Simulation summary

| crystal | symmetry | system | method | elapsed time t at peak PE [fs] | distance of the primary knock-on atom (PKA) from its initial position when the potential energy is highest [Å] | minimum Ga–Ga distance reached in the cell [Å] | shortest Ga-P interatomic distance in the supercell during the trajectory [Å] | minimum P–P distance reached in the cell [Å] |
|---|---|---|---|---|---|---|---|---|
| GaP (gallium phosphide) | F-43m | knocked-on gallium atom, individual trajectory, 144-atom cell, T = 0 K, struck atom bound to 4 P atoms and given 9.95 eV of kinetic energy, directed about 3° from [-1-1-1] and 68° from the direction of a bonding partner, P atom 4.0 Å forward along the recoil axis at a lateral offset of 2.1 Å | r2SCAN molecular dynamics | 165.7 | 3.80 | 2.43 | 2.14 | 3.22 |